With r2SCAN, we obtain for orthorhombic Pb2FeTaO6 (space group Pmm2, #25) (-1% uniaxial strain along [001]) (remark: not the ground state) a net magnetization of 0.5 μ_B/atom.
Calculations on orthorhombic MoGe2 (space group Pnma, #62) with PBEsol yield a D(E) averaged from about 0.4 eV below to about 0.4 eV above EF of 0.155 states/eV per atom, a polycrystalline shear modulus in the Voigt-Reuss-Hill approximation of 123.4 GPa, a Young's modulus E in the Hill approximation of 300.0 GPa, a νH of 0.215, a polycrystalline longitudinal elastic wave velocity vl of 6.278 km s⁻¹ and a transverse wave speed cT in a polycrystalline solid of 3.781 km s⁻¹.
With revPBE0, we obtain for orthorhombic ordered Mg0.25Hg0.75S0.5Se0.5 (space group Fmm2, #42) a computed bandgap energy of 1.7 eV.
Calculations on tetragonal PrAgAl3 (space group I4mm, #107) with PBEsol+U (remark: doubtful: the cell isn't fully relaxed) yield a net magnetization of 0.4 μ_B/atom.
With HSE06, we obtain for cubic AuIF6 (space group Fm-3m, #225) a me* of 0.56 m0.
With PET-OMat-S (machine-learned potential), we obtain for rhombohedral BaSrRhGe (space group R3m, #160) (-3% biaxial strain in the (0001) plane, other dimensions held) an energy relative to the unstrained structure of 14.69 meV per atom and an average in-plane stress (σxx + σyy)/2 (tensile > 0) of -2.485 GPa.
Calculations on monoclinic AgTlBr2Cl2 (space group Cm, #8) with B1WC yield a computed bandgap energy of 2.0 eV.
Calculations on HfNbMoS6 (space group R3) with LDA (remark: not the ground state) yield a net magnetization of 0.0 μ_B/atom.
With HSE06, we obtain for Hf4NbS8Te2 (space group P3m1) (+2% uniaxial strain along [11-20]) a computed bandgap energy of 0.0 eV.
With PET-OMat-S (machine-learned potential), we obtain for TbMnSb2 (space group P4/nmm) (+2.4% biaxial strain in the (001) plane) a volume of 25 Å³/atom.
With MACE-MPA-0 (machine-learned potential), we obtain for monoclinic Pb2SnSTeSe (space group Cm, #8) a formation enthalpy of -0.4 eV per atom.
Calculations on trigonal V6NiP (space group P-3, #147) with r2SCAN yield a formation enthalpy of -0.4 eV per atom.